Calculated properties

According to DFT-PBEsol, Ag5Cu in P4/mmm has a calculated Eg of 0.00 eV.